First-principles data

monoclinic HfO2 (P21/c, #14), N_O–Li_i complex, charge +1, spin 1/2, on the O site with 3 Hf at a mean 2.08 Å, about C1 symmetry, nucleus: Hf with 6 O at 2.05 to 2.24 Å and 1 N at 2.14 Å, 2.14 Å from the atom with the most spin | HSE (remark: this charge is never the stable one; the isotropic part lacks core polarization) | isotropic ¹⁷⁷Hf hyperfine coupling a: -12.2 MHz | axial ¹⁷⁷Hf hyperfine coupling b (A∥ = a + 2b): 1.59 MHz